Calculated properties

| formula | symmetry | system | method | remark | vacuum work function [eV] |
|---|---|---|---|---|---|
| Al | - | (111)-oriented film, about 12 Å thick, with Sb for the outermost Al | LDA | - | 4.47 |
| Co1 Cu1(11-20) | P-6m2 | 5.0 Å film | GGA-PBE | - | 4.40 |
| BiSb3Te6 | - | P substituting for Te (site 1 of 6) in a sheet, 1 in 12 | GGA-PBEsol | doubtful | 5.11 |
| B1 La1 Ni1 P1(100) | P4/nmm | 8.1 Å film | GGA-PBE | - | 3.21 |